formula; space group; system; functional; remark; result
rhombohedral Ca4N2ClI; R-3m, #166; -; HSE06; -; lowest optical-branch frequency at the BZ center (negative for an imaginary mode) 61.93 1/cm
cubic TaKO3; -; -; r²SCAN; doubtful: two programs disagree under PBEsol; lowest optical-branch frequency at the BZ center (negative for an imaginary mode) 18.10 1/cm
orthorhombic ScYN2; Pmmn, #59; -; r²SCAN; -; lowest optical-branch frequency at the BZ center (negative for an imaginary mode) 138.8 1/cm
tetragonal SnZnHfSc; P4mm, #99; -; PET-OMat-S (machine-learned potential); -; lowest optical-branch frequency at the BZ center (negative for an imaginary mode) 75.26 1/cm
tetragonal AuNi; P4/nmm, #129; under an applied pressure of 6 GPa; r²SCAN; -; lowest optical-branch frequency at the BZ center (negative for an imaginary mode) 79.83 1/cm
tetragonal PbAg2SrS4; I-42m, #121; -; WC; -; lowest optical-branch frequency at the BZ center (negative for an imaginary mode) 46.73 1/cm
hexagonal Zn2IrGe; P6_3/mmc, #194; -; SevenNet-l3i5 (machine-learned potential); -; lowest optical-branch frequency at the BZ center (negative for an imaginary mode) 41.56 1/cm
hexagonal LuRbS2; P6_3/mmc, #194; same cell size and shape as RbScS2; PET-OMat-S (machine-learned potential); -; lowest optical-branch frequency at the BZ center (negative for an imaginary mode) 40.47 1/cm
tetragonal Lu2Ba2O5; P4/mmm, #123; (001) biaxial strain, ε = +1.5%; PBEsol; -; "lowest optical-branch frequency at the BZ center (negative for an imaginary mode) -33.64 1/cm; average high-frequency dielectric constant 4.440; n_avg (long-wavelength limit, mean over directions) 2.107; double refraction (n_e − n_o) 0.038"
V2ZnN; P63/mmc; -; PBEsol; -; "lowest optical-branch frequency at the BZ center (negative for an imaginary mode) 88.22 1/cm; phonon-limited basal-plane resistivity at 300 K 28.13 μΩ cm; e-ph resistivity at 300 K (I ∥ c) 29.80 μΩ cm; dimensionless electron–phonon coupling λ_el-ph 0.380; 300 K electron mean free path 4.679 nm"
hexagonal Ti2Te; P6_3/mmc, #194; -; HSE06; -; lowest optical-branch frequency at the BZ center (negative for an imaginary mode) 80.03 1/cm
CsYIn2I4Br2; P1; +1% uniaxial strain along [001]; PBEsol; -; "lowest optical-branch frequency at the BZ center (negative for an imaginary mode) 24.27 1/cm; average high-frequency dielectric constant 4.441; n_avg (long-wavelength limit, mean over directions) 2.107"
ScZrMo4; F-43m; -; PBEsol; -; "lowest optical-branch frequency at the BZ center (negative for an imaginary mode) 173.0 1/cm; dimensionless electron–phonon coupling λ_el-ph 0.396; 300 K electron mean free path 6.651 nm"
monoclinic Bi2Ca; P2_1/m, #11; same cell size and shape as CaSb2; HSE06; doubtful: a control may not isolate what it is meant to, or may not be quite as described; lowest optical-branch frequency at the BZ center (negative for an imaginary mode) 32.08 1/cm
orthorhombic PF3; Ama2, #40; -; HSE06+D3(BJ); -; lowest optical-branch frequency at the BZ center (negative for an imaginary mode) 28.92 1/cm
Rh2CuAl; Fm-3m; -; r²SCAN; -; lowest optical-branch frequency at the BZ center (negative for an imaginary mode) 186.2 1/cm
Hg2CuSbS4; I-42m; -; PET-OMAD-S (machine-learned potential); -; lowest optical-branch frequency at the BZ center (negative for an imaginary mode) -57.94 1/cm
tetragonal NbTlNa2O4; I-42m, #121; (001) biaxial strain, ε = -3%; PBEsol; -; "lowest optical-branch frequency at the BZ center (negative for an imaginary mode) 42.29 1/cm; average high-frequency dielectric constant 3.884; n_avg (long-wavelength limit, mean over directions) 1.971; double refraction (n_e − n_o) -0.105"
orthorhombic AlGaAsSb; Pmc2_1, #26; ε_biax = +1% in the (100) plane, all other strains zero; HSE06; -; lowest optical-branch frequency at the BZ center (negative for an imaginary mode) 55.86 1/cm
cubic In5Mg3Ir4; P-43m, #215; -; PBEsol; -; lowest optical-branch frequency at the BZ center (negative for an imaginary mode) 70.39 1/cm
BaLa2Ga3; P4/mmm; on the lattice of CaLa2Ga3; HSE06; -; lowest optical-branch frequency at the BZ center (negative for an imaginary mode) 61.79 1/cm
orthorhombic HgCa; Cmcm, #63; same cell size and shape as CaZn; MACE-MPA-0 (machine-learned potential); -; lowest optical-branch frequency at the BZ center (negative for an imaginary mode) 46.75 1/cm
hexagonal InSc4C2S; P-6m2, #187; -; PET-MAD-S 1.6 (machine-learned potential); -; lowest optical-branch frequency at the BZ center (negative for an imaginary mode) 62.58 1/cm
GaOCl; P21/m; -; rVV10; -; lowest optical-branch frequency at the BZ center (negative for an imaginary mode) 54.87 1/cm
YNaSSe; Cmm2; on the lattice of YAgSSe; r²SCAN; -; lowest optical-branch frequency at the BZ center (negative for an imaginary mode) -62.65 1/cm
tetragonal Fe4W; I4/mmm, #139; -; PBEsol; -; lowest optical-branch frequency at the BZ center (negative for an imaginary mode) 138.5 1/cm
orthorhombic ZrSi2C3; Imm2, #44; same cell size and shape as TiSi2C3; PBEsol; -; lowest optical-branch frequency at the BZ center (negative for an imaginary mode) 154.8 1/cm
rhombohedral Sc2Bi2SrO7; R32, #155; -; PBEsol; -; "lowest optical-branch frequency at the BZ center (negative for an imaginary mode) -45.51 1/cm; average high-frequency dielectric constant 3.876; n_avg (long-wavelength limit, mean over directions) 1.969; double refraction (n_e − n_o) -0.145"
trigonal ScLiSTe; P3m1, #156; -; r²SCAN; -; lowest optical-branch frequency at the BZ center (negative for an imaginary mode) 113.2 1/cm
Cs2Cd2SnTe4; C2/m; -; PET-MAD-S 1.6 (machine-learned potential); -; lowest optical-branch frequency at the BZ center (negative for an imaginary mode) 23.90 1/cm
tetragonal Al3Fe4; I4/mmm, #139; +4.5% [001] uniaxial strain; MEAM (force field); -; lowest optical-branch frequency at the BZ center (negative for an imaginary mode) 97.04 1/cm
white tin (Sn); -; +1% [001] uniaxial strain; PBEsol; -; lowest optical-branch frequency at the BZ center (negative for an imaginary mode) 44.15 1/cm